Simulation summary

## C$_{6}$H$_{9}$NO$_{3}$ (space group #29)
r2SCAN+SOC results
valence-band spin splitting Δ$_{v}$: 0.00 meV
conduction-band spin splitting: 0.00 meV

## MgCd$_{2}$O$_{3}$ (space group #9)
r2SCAN+SOC results
valence-band spin splitting Δ$_{v}$: 0.00 meV
spin-splitting parameter α of the valence band: 0.05 eV Å
conduction-band spin splitting: 0.00 meV